First-principles data

| Formula | Space group | Case | Method | Result |
|---|---|---|---|---|
| Zr3N2(11-20) surface | R3m, no. 160 | 6.4 Å thick | DFT-PBEsol | electron work function 3.3 eV |
| KRhSe2(10-10) surface | P-3m1, no. 164 | 16.5 Å thick | DFT-PBEsol | surface energy 0.5 J/m² |